Q: What does rev-vdW-DF2 give for monoclinic Al4S4TeSe (space group No. 8)?
A: The formation enthalpy is -0.97 eV per atom.

Task: estimate the SevenNet-0 (machine-learned potential) result for rhombohedral Ag3SeO3F3 (space group No. 146).
Answer: formation enthalpy -0.79 eV per atom

Task: estimate the HSE06 result for hexagonal Ga2PdPtZr2 (space group No. 187) (remark: doubtful: it includes the strain energy of another functional's geometry).
Answer: formation enthalpy -0.95 eV per atom

Q: What does HSE06 give for Ba2Pd2SeS3 (space group C2)?
A: The formation enthalpy is -1.43 eV per atom.

Q: What does WC give for tetragonal Ta2PtO6 (space group No. 136) (remark: doubtful: it includes the strain energy of another functional's geometry)?
A: The formation enthalpy is -2.10 eV per atom.

Task: estimate the PET-OMAD-S (machine-learned potential) result for tetragonal PbSn3Ag4Ba2 (space group No. 115).
Answer: formation enthalpy -0.39 eV per atom

Q: What does vdW-DF3-opt1 give for rhombohedral Al2In3P5 (space group No. 166) (remark: doubtful: it includes the strain energy of another functional's geometry)?
A: The formation enthalpy is -0.15 eV per atom.

Q: What does LDA give for triclinic In4Rb4As3P (space group No. 1) (remark: doubtful: it includes the strain energy of another functional's geometry)?
A: The formation enthalpy is -0.42 eV per atom.

Task: estimate the rMS-RPBEl result for LaNiAs2 (space group P4/nmm).
Answer: formation enthalpy -0.95 eV per atom

Task: estimate the r2SCAN result for orthorhombic AgYBaSe3 (space group No. 63).
Answer: formation enthalpy -1.82 eV per atom

Task: estimate the PBEsol result for tetragonal Ga2AuRh2MnTi2 (space group No. 115).
Answer: formation enthalpy -0.61 eV per atom

Q: What does HSE06 give for MnAu5Sb (space group P4/mmm) (remark: doubtful: it includes the strain energy of another functional's geometry)?
A: The formation enthalpy is -0.08 eV per atom.

Q: What does PET-MAD-S 1.6 (machine-learned potential) give for monoclinic AuAgK2Rb2P2 (space group No. 6)?
A: The formation enthalpy is -0.51 eV per atom.

Q: What does HSE06 give for trigonal Al2Cu6Ni3Ir (space group No. 156) (remark: doubtful: it includes the strain energy of another functional's geometry)?
A: The formation enthalpy is -0.09 eV per atom.

Q: What does HSE06 give for MgCdZn2O4 (space group Pmm2)?
A: The formation enthalpy is -1.70 eV per atom.

Task: estimate the r2SCAN result for tetragonal SnHf3O8 (space group No. 115).
Answer: formation enthalpy -3.34 eV per atom

Q: What does PET-OMat-S (machine-learned potential) give for triclinic Zn2Ag5 (space group No. 2)?
A: The formation enthalpy is -0.04 eV per atom.

As measured, TiBaO3 (tetragonal, P4mm) has a formation enthalpy of -1641 kJ/mol, or -3.402 eV/atom.
Q: What does r2SCAN give for trigonal TiBaO3 (space group No. 156)?
A: The formation enthalpy is -2.88 eV per atom.

Task: estimate the SOGGA result for Zr3TaMn8 (space group R3m) (spins ferromagnetic) (remark: doubtful: it includes the strain energy of another functional's geometry).
Answer: formation enthalpy -0.23 eV per atom

Q: What does PET-OMat-S (machine-learned potential) give for cubic NiMn2Cr (space group No. 225)?
A: The formation enthalpy is -0.02 eV per atom.

Q: What does LDA give for PtIrCu2Al2 (space group Fmm2)?
A: The formation enthalpy is -0.14 eV per atom.

Task: estimate the optPBE-vdW result for orthorhombic Ni4Pd2FeMn (space group No. 25) (remark: doubtful: it includes the strain energy of another functional's geometry).
Answer: formation enthalpy -0.08 eV per atom

Task: estimate the r2SCAN+SOC result for monoclinic La8As2Te4SeS (space group No. 12) (remark: doubtful: it includes the strain energy of another functional's geometry).
Answer: formation enthalpy -2.00 eV per atom

Task: estimate the r2SCAN result for tetragonal Mg3BeS4 (space group No. 121).
Answer: formation enthalpy -1.51 eV per atom